Computed values

C-doped Σ13 (431)[-111] symmetric tilt GB in fcc Cu, segregant areal density 1.02 nm^-2 by RPBE (remark: the same calculation in r2SCAN missed its lab check) → lowest segregation energy E_seg,min with respect to the most stable solute site in bulk Cu (negative if bound) -0.60 eV
polar orthorhombic (Pca21) ZrO2 with Sc on 6.25% of the cation sites and F on 3.12% of the anion sites, zero stress, single Zr30Sc2O62F2 SQS, lowest-energy unconstrained switching path found, 32 f.u. reversed by DFT (LDA) (remark: not checked against measurements) → barrier height for polarization switching 44.5 meV per formula unit